Simulation summary

crystal & space group & system & functional & remark & result \\
\hline
orthorhombic GaAlSb2 & Pca21 & substitutional tin on the gallium site, site fraction 1/8 & N12 & - & calculated E_gap (HOMO-LUMO) 0.000 eV \\
In3Ga2Al3As8 & P222 & neutral As-on-Al antisite (site 2 of 2), 32-atom cell & PBEsol & - & calculated E_gap (HOMO-LUMO) 0.000 eV \\
In2GaSb3 & P3m1 & Se substituting for Sb (site 4 of 6), 1 in 18 & HSE06 & - & calculated E_gap (HOMO-LUMO) 0.000 eV \\
SnSi3Ge4 & Pm & neutral Si vacancy (site 1 of 6), 32-atom cell & HSE06 & - & calculated E_gap (HOMO-LUMO) 0.000 eV \\
cubic AgIF6 & Fm-3m & substitutional platinum on the silver site, site fraction 1/4 & LDA & - & calculated E_gap (HOMO-LUMO) 0.000 eV \\
Hg3Zn2Se5 & Cm & - & optB86b-vdW & - & calculated E_gap (HOMO-LUMO) 0.000 eV \\
triclinic Pb7SnSe8 & P-1 & neutral selenium vacancy (site 2 of 4), 32-atom supercell & AM05 & - & calculated E_gap (HOMO-LUMO) 0.026 eV \\
triclinic Cd2SSe & P-1 & substitutional phosphorus on the selenium site (site 2 of 2), site fraction 1/9 & PBEsol & - & calculated E_gap (HOMO-LUMO) 0.000 eV \\
monoclinic FrAsSe3 & P21 & neutral francium vacancy, 30-atom supercell & DD-RSH-CAM & - & calculated E_gap (HOMO-LUMO) 0.000 eV \\
trigonal Zn4S2SeTe & P3m1 & - & LDA & - & calculated E_gap (HOMO-LUMO) 0.105 eV \\
Sn6Ge7Si3 & Pm & neutral Ge vacancy (site 2 of 7), 32-atom cell & r²SCAN & - & calculated E_gap (HOMO-LUMO) 0.000 eV \\
calcite-type iron(III) borate & R-3c & substitutional cobalt on the iron site, site fraction 1/8 & AM05 & - & calculated E_gap (HOMO-LUMO) 0.000 eV \\
bandylite (H4CuBO4Cl) & - & neutral antisite chlorine on the copper sublattice, 44-atom supercell & PBEsol & doubtful & calculated E_gap (HOMO-LUMO) 0.000 eV \\
orthorhombic Ga8AsSb7 & Amm2 & neutral antimony vacancy (site 2 of 4), 32-atom supercell & HSE06 & - & calculated E_gap (HOMO-LUMO) 0.000 eV \\
tetragonal Ge3Si5 & I-42m & substitutional nitrogen on the germanium site (site 1 of 2), site fraction 1/12 & TASK & - & calculated E_gap (HOMO-LUMO) 0.000 eV \\
monoclinic Pb5SnS2Te4 & Pm & neutral antisite lead on the tellurium sublattice (site 3 of 4), 24-atom supercell & r2SCAN+rVV10 & doubtful: the moment doesn't fit the electron count, so bands are partly filled on this k-mesh & calculated E_gap (HOMO-LUMO) 0.000 eV \\
orthorhombic anhydrous zinc sulfate & Pnma & substitutional arsenic on the oxygen site (site 2 of 3), with 6.25% arsenic & HSE06 & - & calculated E_gap (HOMO-LUMO) 2.140 eV; net μ_spin per cell 1 μB; largest atomic spin magnetic moment 0.424 μB \\
ZrS3 & P21/m & Cu substituting for S (site 1 of 3), 1 in 24 & DD-RSH-CAM & - & calculated E_gap (HOMO-LUMO) 0.000 eV; largest atomic spin magnetic moment 0.089 μB \\
stannite-type copper cobalt tin selenide & - & substitutional vanadium on the tin site, site fraction 1/4 & r2SCAN+rVV10 & doubtful: the moment doesn't fit the electron count, so bands are partly filled on this k-mesh & calculated E_gap (HOMO-LUMO) 0.000 eV \\
In3GaSb4 & Pmm2 & neutral Sb interstitial, 32-atom cell & vdW-DF-cx & - & calculated E_gap (HOMO-LUMO) 0.000 eV \\
CuSO4 & - & neutral O vacancy (2-fold site) in a sheet, 24-atom cell & HSEsol & - & calculated E_gap (HOMO-LUMO) 2.627 eV; net μ_spin per cell 4 μB; largest atomic spin magnetic moment 0.744 μB \\
orthorhombic NiB4O7 & Cmcm & substitutional silicon on the boron site (site 2 of 2), site fraction 1/16 & DD-r2SCANH & - & calculated E_gap (HOMO-LUMO) 1.115 eV; net μ_spin per cell 7 μB; largest atomic spin magnetic moment 1.791 μB \\
Cd5Se3Te2 & Cm & - & LDA & - & calculated E_gap (HOMO-LUMO) 0.000 eV \\
NaBa3TaO6 & R-3c & Ge substituting for Ta, 1 in 4 & DD-PBE0 & - & calculated E_gap (HOMO-LUMO) 0.000 eV; net μ_spin per cell 1 μB; largest atomic spin magnetic moment 0.154 μB \\